First-principles data

[HSE] rubidium sodium copper oxide (RbNaCu2O4) [Cmmm]: calculated lowest direct bandgap = 3.11 eV
[HSE] Ba2SrWO6 [C2/m]: calculated lowest direct bandgap = 4.45 eV, calculated band gap including spin-orbit coupling = 4.30 eV
[r2SCAN+U] nickel iron rhenium oxide (NiFeReO6) [P-421m]: calculated lowest direct bandgap = 1.52 eV
[HSE] barium zirconium fluoride (BaZrF6) [Fm-3m]: calculated lowest direct bandgap = 9.16 eV, volumetric mass density = 2.90 g cm⁻³
[r²SCAN] Hf2LiAsS3 [P-1], treated as non-magnetic: calculated lowest direct bandgap = 0.61 eV
[r²SCAN] FeK2IO6 [R-3m]: calculated lowest direct bandgap = 1.42 eV
[HSE] vanadium molybdenum oxide (V2MoO8) [P1]: calculated lowest direct bandgap = 2.95 eV
[HSE] CrSbO3 [R-3]: calculated lowest direct bandgap = 4.04 eV
[r2SCAN+U] cesium silver nickel fluoride (Cs2AgNiF6) [I4/mmm]: calculated lowest direct bandgap = 0.69 eV
[r²SCAN] Ti2Na2As2O [I4/mmm]: calculated lowest direct bandgap = 0.32 eV
[r2SCAN+U] LiMnCl3 [P6322]: calculated lowest direct bandgap = 4.71 eV
[r²SCAN] Ta3O7F [Cmmm]: calculated lowest direct bandgap = 3.44 eV
[HSE] Be2BO3HF2 [C2]: calculated lowest direct bandgap = 8.32 eV, volumetric mass density = 2.00 g cm⁻³, signed distance to the hull of all other phases (positive above) = 58 meV per atom
[HSE] lithium lutetium oxide (LiLuO2) [Fd-3m]: calculated lowest direct bandgap = 5.82 eV
[HSE] CoBO3 [R-3c]: calculated lowest direct bandgap = 3.34 eV
[r²SCAN] KClO5 [Cm]: calculated lowest direct bandgap = 0.20 eV
[HSE] copper palladium chloride (Cu2PdCl4) [C2/m]: calculated lowest direct bandgap = 1.47 eV
[HSE] rubidium cobalt oxide (RbCoO2) [Cmce]: calculated lowest direct bandgap = 1.28 eV
[r2SCANh] RuKO2F [I41/a]: calculated lowest direct bandgap = 1.42 eV, volumetric mass density = 4.48 g cm⁻³
[HSEsol] scandium chloride (Sc2Cl3) [C2/m], treated as non-magnetic: calculated lowest direct bandgap = 1.22 eV, volumetric mass density = 2.83 g cm⁻³
[r2SCANh] MnTcBr6 [P-31m]: calculated lowest direct bandgap = 2.16 eV, volumetric mass density = 4.13 g cm⁻³
[r2SCAN+U] rubidium mercury nickel fluoride (Rb2HgNiF6) [Fm-3m]: calculated lowest direct bandgap = 2.34 eV
[r²SCAN] Li3SbS3 [Pna21]: calculated lowest direct bandgap = 2.80 eV
[r²SCAN] CrCs3O4Cl [I4/mcm]: calculated lowest direct bandgap = 3.48 eV